vdW-DF-C09 gives rhombohedral Ga₂NAs (R3m) an electronic density of states near the Fermi level (within about 0.4 eV) of 0.131 states/eV per atom.

HSE06@PBE predicts that the (100) surface of Ga2S2Se (Imm2) (5.6 Å film) has a calculated minimum vertical band gap of 2.745 eV.

DFT-PBEsol gives the (010) surface of In2GaAlAs3P (Cm) (6.2 Å film) an avg. NN distance rNN of 2.452 Å, a vertical distance between the film's topmost and bottommost nuclei of 4.715 Å and a shortest nearest-neighbor distance of 2.320 Å.

DFT (LDA) gives a neutral Mg-on-Li antisite in LiMgN (Pnma) (24-atom cell, from the pure elements) (remark: doubtful: it includes the strain energy of another functional's geometry) a defect formation energy of 1.75 eV.

DFT-r2SCAN predicts that a neutral sulfur vacancy defect (Vac_S) in trigonal In₂CS (P3m1) (supercell size: 36 atoms, reference: pure elements) (remark: doubtful: it includes the strain energy of another functional's geometry) has a defect formation energy of 2.61 eV.

DFT-PBE predicts that the (001) facet of tetragonal MgCuO₂ (I4₁/amd) (9.1 Å thick layer) has a work function φ of 4.50 eV.

PBE0@PBE predicts that a two-dimensional crystal of monoclinic ZrPtS₂Se₂ (Pm) (thickness 1 layer) (remark: doubtful) has an EA of 4.30 eV.

DFT-r2SCAN predicts that a neutral H interstitial in LaSb2 (Cmce) (24-atom cell, Sb-rich) (remark: doubtful: it includes the strain energy of another functional's geometry) has a defect formation energy of 0.20 eV.

PW91 predicts that the (11-20) facet of hexagonal WP (tungsten phosphide) (P-6m2) (9.6 Å thick layer) (remark: doubtful: it includes the strain energy of another functional's geometry) has a specific surface energy of 2.28 J m⁻².

PBE+D3(BJ) gives a phosphorus atom occupying a selenium lattice site (P_Se) (3-fold site) in rhombohedral bismuth selenide (P doping level: 8.33%) a unit cell dimension a of 4.110 Å, a unit-cell parameter c of 28.23 Å, an avg. dopant–NN distance (3 neighbors) of 2.740 Å and a relative change in volume per atom of -2.346 %.

DFT-PBEsol predicts that the (11-20) facet of rhombohedral AlCu (R-3m) (8.2 Å thick layer) has a work function φ of 4.51 eV.

rSCAN predicts that monoclinic CdIn₂Se₂S₂ (C2) has a conduction-band effective mass of 0.18 m_0.

PBE+D3(BJ) predicts that hexagonal NbW₃S₈ (P-6m2) (remark: doubtful) has an electronic density of states near the Fermi level (within about 0.4 eV) of 0.187 states/eV per atom.

DFT-PBE predicts that TiNbRu4Al2 (R-3m) (remark: doubtful: it includes the strain energy of another functional's geometry) has a ΔEf of -0.68 eV per atom.

DFT-PBE gives a silver atom occupying a cadmium lattice site (Ag_Cd) in trigonal MgCdSSe (P3m1) (substituted fraction x = 1/9) (remark: doubtful: it includes the strain energy of another functional's geometry) a ΔE_sub of 2.17 eV.

RPBE predicts that the (010) facet of orthorhombic AuCuSn₈ (C222) (5.9 Å thick layer) (remark: doubtful) has an electronic density of states near the Fermi level (within about 0.2 eV) of 0.443 states/eV per atom.